DFT results

| formula | space group | case | functional | result |
|---|---|---|---|---|
| cubic Fe11Si5 | No. 221 | - | DFT-PBEsol | current weighted mean free path at 300 K 5.9 nm; currents spin polarisation towards the majority -22 % |
| rock salt CTi | - | negative charge carriers (e⁻) | HSE06+SOC | Seebeck coefficient at 300 K (doping 1e+18 per cm³) -3 μV/K; Seebeck coefficient at 300 K (doping 1e+19 per cm³) -3 μV/K; Seebeck coefficient at 300 K (doping 1e+20 per cm³) -3 μV/K; Seebeck coefficient at 300 K (doping 1e+21 per cm³) -3 μV/K |